{"compound": "triclinic Cu2InAlSeS3", "space_group": "P1", "method": "HSE06", "electronic permittivity": 6.37, "refractive index": 2.52, "birefringence": 0.027, "reflectance below the gap": 0.187, "electronic polarisability [Å³ per formula unit]": 25.1}
{"compound": "takedaite (Ca3(BO3)2)", "method": "r2SCAN", "electronic permittivity": 3.01, "ionic permittivity": 7.17, "refractive index": 1.74, "birefringence": 0.114, "reflectance below the gap": 0.072, "electronic polarisability [Å³ per formula unit]": 12.1}
{"compound": "Sr(OH)2", "space_group": "Pnma", "lab value": "refractive index 1.588 (at 589 nm, least principal value)", "method": "HSE06", "electronic permittivity": 2.54, "refractive index": 1.59, "birefringence": 0.024, "reflectance below the gap": 0.053, "electronic polarisability [Å³ per formula unit]": 4.71}
{"compound": "cubic K2NaRhF6", "space_group": "Fm-3m", "method": "r2SCAN", "remark": "has imaginary modes", "electronic permittivity": 2.24, "refractive index": 1.50, "birefringence": 0.000, "reflectance below the gap": 0.039, "electronic polarisability [Å³ per formula unit]": 10.1, "highest polar longitudinal frequency [cm-1]": 597}
{"compound": "Ba2ZnAsP", "space_group": "Pmmn", "method": "HSE06", "electronic permittivity": 8.67, "refractive index": 2.94, "birefringence": 0.379, "reflectance below the gap": 0.243, "electronic polarisability [Å³ per formula unit]": 25.3}
{"compound": "defect chalcopyrite HgAl2Se4", "space_group": "I-4", "method": "HSE06", "electronic permittivity": 6.12, "refractive index": 2.47, "birefringence": 0.075, "reflectance below the gap": 0.180, "electronic polarisability [Å³ per formula unit]": 27.5}
{"compound": "trigonal RbAg3Cd(CN)6", "space_group": "P312", "method": "HSE06", "electronic permittivity": 2.65, "refractive index": 1.63, "birefringence": 0.068, "reflectance below the gap": 0.057, "electronic polarisability [Å³ per formula unit]": 30.3}
{"compound": "rhombohedral Sr3CaRhO6", "space_group": "R-3c", "method": "PBEsol+U", "electronic permittivity": 6.21, "ionic permittivity": 9.42, "refractive index": 2.49, "birefringence": 0.060, "reflectance below the gap": 0.182, "electronic polarisability [Å³ per formula unit]": 23.1}
{"compound": "trigonal MnGeTeO6", "space_group": "P312", "method": "r2SCAN+U and HSE06", "electronic permittivity": 3.63, "ionic permittivity": 7.15, "refractive index": 1.91, "birefringence": 0.149, "reflectance below the gap": 0.097, "electronic polarisability [Å³ per formula unit]": 11.4}
{"compound": "hexagonal InGaO3", "space_group": "P63/mmc", "method": "r2SCAN", "electronic permittivity": 4.09, "ionic permittivity": 7.66, "refractive index": 2.02, "birefringence": 0.015, "reflectance below the gap": 0.115, "electronic polarisability [Å³ per formula unit]": 6.97}
{"compound": "tetragonal CrTiMoO6", "space_group": "P42nm", "method": "HSE06", "electronic permittivity": 6.59, "refractive index": 2.57, "birefringence": 0.129, "reflectance below the gap": 0.193, "electronic polarisability [Å³ per formula unit]": 14.7}
{"compound": "MgZnO2", "space_group": "Pna21", "method": "HSE06", "electronic permittivity": 3.17, "refractive index": 1.78, "birefringence": 0.018, "reflectance below the gap": 0.079, "electronic polarisability [Å³ per formula unit]": 4.74}
{"compound": "trigonal SrCd2P2", "space_group": "P-3m1", "method": "HSE06", "electronic permittivity": 9.15, "refractive index": 3.02, "birefringence": 0.117, "reflectance below the gap": 0.253, "electronic polarisability [Å³ per formula unit]": 20.9}
{"compound": "rhombohedral ScInSe2", "space_group": "R3m", "method": "HSE06", "electronic permittivity": 10.2, "refractive index": 3.20, "birefringence": 0.263, "reflectance below the gap": 0.274, "electronic polarisability [Å³ per formula unit]": 18.1}
{"compound": "rhombohedral GaZr2(PO4)3", "space_group": "R-3c", "method": "r2SCAN", "remark": "has imaginary modes", "electronic permittivity": 3.14, "refractive index": 1.77, "birefringence": 0.063, "reflectance below the gap": 0.077, "electronic polarisability [Å³ per formula unit]": 26.4, "highest polar longitudinal frequency [cm-1]": 1228}
{"compound": "orthorhombic AgVO2(SeO3)", "space_group": "Pbcm", "method": "HSE06", "electronic permittivity": 4.51, "refractive index": 2.12, "birefringence": 0.438, "reflectance below the gap": 0.130, "electronic polarisability [Å³ per formula unit]": 14.1}
{"compound": "NaYbGeO4", "space_group": "Pnma", "method": "HSE06", "electronic permittivity": 3.00, "refractive index": 1.73, "birefringence": 0.039, "reflectance below the gap": 0.072, "electronic polarisability [Å³ per formula unit]": 8.96}
{"compound": "monoclinic Ca5Al2Si3O14", "space_group": "C2/c", "method": "HSE06", "electronic permittivity": 3.17, "refractive index": 1.78, "birefringence": 0.015, "reflectance below the gap": 0.079, "electronic polarisability [Å³ per formula unit]": 25.0}
{"compound": "monoclinic NiMnV2O7", "space_group": "C2", "method": "r2SCAN+U and HSE06", "electronic permittivity": 4.85, "refractive index": 2.20, "birefringence": 0.060, "reflectance below the gap": 0.141, "electronic polarisability [Å³ per formula unit]": 18.0, "highest polar longitudinal frequency [cm-1]": 1001}
{"compound": "orthorhombic Ba4La2Cu6O13", "space_group": "Fmmm", "method": "r2SCAN and HSE06", "electronic permittivity": 4.85, "ionic permittivity": 10.9, "refractive index": 2.20, "birefringence": 0.204, "reflectance below the gap": 0.141, "electronic polarisability [Å³ per formula unit]": 49.0}
{"compound": "rhombohedral Ba3Sc4O9", "space_group": "R-3m", "method": "r2SCAN", "remark": "has imaginary modes", "electronic permittivity": 4.33, "refractive index": 2.08, "birefringence": 0.060, "reflectance below the gap": 0.123, "electronic polarisability [Å³ per formula unit]": 28.9, "highest polar longitudinal frequency [cm-1]": 728}
{"compound": "PdAlCrO6", "space_group": "P42nm", "method": "HSE06", "electronic permittivity": 11.0, "refractive index": 3.32, "birefringence": 0.244, "reflectance below the gap": 0.288, "electronic polarisability [Å³ per formula unit]": 15.8}
{"compound": "orthorhombic Na2S·5H2O", "space_group": "Cmcm", "method": "HSE06", "electronic permittivity": 2.53, "refractive index": 1.59, "birefringence": 0.105, "reflectance below the gap": 0.052, "electronic polarisability [Å³ per formula unit]": 13.6}
{"compound": "monoclinic MnN2O2", "space_group": "P21/m", "method": "HSE06", "electronic permittivity": 3.42, "refractive index": 1.85, "birefringence": 0.625, "reflectance below the gap": 0.089, "electronic polarisability [Å³ per formula unit]": 8.24}
{"compound": "InAlSe3", "space_group": "Cmc21", "method": "r2SCAN and r2SCAN+rVV10", "electronic permittivity": 6.73, "ionic permittivity": 4.65, "refractive index": 2.59, "birefringence": 0.288, "reflectance below the gap": 0.197, "electronic polarisability [Å³ per formula unit]": 20.1}
{"compound": "orthorhombic La4O4Se2S", "space_group": "Amm2", "method": "HSE06", "electronic permittivity": 6.01, "refractive index": 2.45, "birefringence": 0.740, "reflectance below the gap": 0.177, "electronic polarisability [Å³ per formula unit]": 34.0}
{"compound": "W3Te4Se2", "space_group": "P-6m2", "method": "r2SCAN and r2SCAN+rVV10", "electronic permittivity": 13.1, "ionic permittivity": 0.50, "refractive index": 3.61, "birefringence": 1.539, "reflectance below the gap": 0.321, "electronic polarisability [Å³ per formula unit]": 42.4}
{"compound": "hexagonal WMo3Se8", "space_group": "P-6m2", "method": "r2SCAN and r2SCAN+rVV10", "electronic permittivity": 12.6, "ionic permittivity": 0.26, "refractive index": 3.55, "birefringence": 1.365, "reflectance below the gap": 0.314, "electronic polarisability [Å³ per formula unit]": 47.0}
{"compound": "orthorhombic RbDyZnTe3", "space_group": "Cmcm", "method": "r2SCAN and r2SCAN+rVV10", "electronic permittivity": 6.23, "ionic permittivity": 5.63, "refractive index": 2.50, "birefringence": 0.437, "reflectance below the gap": 0.183, "electronic polarisability [Å³ per formula unit]": 30.6}
{"compound": "tetragonal SrAl2Te4", "space_group": "I422", "method": "HSE06", "electronic permittivity": 6.57, "refractive index": 2.56, "birefringence": 0.281, "reflectance below the gap": 0.192, "electronic polarisability [Å³ per formula unit]": 35.8}
{"compound": "monoclinic CaLaCrTaO6", "space_group": "Pc", "method": "r2SCAN+U and HSE06", "electronic permittivity": 4.39, "ionic permittivity": 18.0, "refractive index": 2.10, "birefringence": 0.027, "reflectance below the gap": 0.125, "electronic polarisability [Å³ per formula unit]": 16.3}
{"compound": "orthorhombic K3NbS4", "space_group": "Pnma", "method": "HSE06", "electronic permittivity": 3.63, "refractive index": 1.90, "birefringence": 0.039, "reflectance below the gap": 0.097, "electronic polarisability [Å³ per formula unit]": 25.5}